Calculated properties

Formula	Space group	Theory	Result
C$_{14}$H$_{8}$N$_{6}$O$_{4}$Pb	P2$_{1}$2$_{1}$2, orthorhombic	r2SCAN+rVV10	rate of change of the band gap with pressure -42.8 meV/GPa; calculated band-gap deformation potential dE_g/d ln V 1.05 eV; calculated slope of the minimum direct gap vs. ln(V/V$_{0}$) 1.09 eV; bulk modulus 24.4 GPa
Sr3OSe2	C2/c	r2SCAN+rVV10 shifted to the HSE06 gap	RI at 589 nm (along b) 2.17; n(589 nm) at 17° from the a axis 2.19; RI at 589 nm (21° from the c axis) 2.21